Task: estimate the r2SCAN result for EuRh(PO4)2 (space group C2/m).
Answer: volume 12.2 Å³ per atom